According to r2SCAN+rVV10, LiCu3TiS4 (space group P-43m, no. 215) has a formation energy of -0.96 eV atom⁻¹. At the r2SCAN+U+rVV10 level, RbFeCl4 (space group Amm2, no. 38) shows a theoretical min. direct gap of 1.94 eV. According to r2SCAN meta-GGA, HfNi2Pt (space group P4/mmm) has an atomic volume of 13.8 Å³/atom. According to r2SCAN0, HeCs2SiF6 (space group Fm-3m, no. 225) has a theoretical band-gap energy of 11.33 eV. At the r2SCAN meta-GGA level, Ca2EuVO6 (space group R-3) shows a bulk modulus B of 140 GPa. According to HSE06 hybrid DFT, KCoF4 (space group R3m, no. 160) has an atomic volume of 14.2 Å³/atom. According to r2SCAN meta-GGA, LuCo5 (space group P6/mmm, no. 191) has a calculated density of 9.71 g/cc, a formation energy with respect to competing phases of 28 meV/atom, a cohesive energy Ec of 4.73 eV atom⁻¹ and a N(EF) of 1.29 per eV per atom. At the r2SCAN meta-GGA level, TiWOs2B2 (space group P-62m, no. 189) (no spin) shows an atomic volume of 11.7 Å³/atom. According to r2SCAN meta-GGA, BiMg2O2(PO4) (space group Cmcm, no. 63) has a total magnetic moment per atom of 0.00 μB/atom. At the r2SCAN meta-GGA level, LiV3O6 (space group P-1, no. 2) shows a maximum on-site magnetic moment of 1.29 μB, a magnetization of 0.50 T, an absolute spin polarisation at the Fermi level of 100 % and a ferromagnetic stabilization energy relative to the lowest competing magnetic order of 11.5 meV per magnetic atom. At the r2SCAN+rVV10 level, PtSnTe (space group Pca21) shows a bulk modulus B of 112 GPa. According to r2SCAN meta-GGA, Rb3Ag2F11 (space group I4/mmm, no. 139) has a calculated density of 3.88 g/cc, a formation energy with respect to competing phases of -5 meV/atom and a cohesive energy Ec of 2.98 eV atom⁻¹.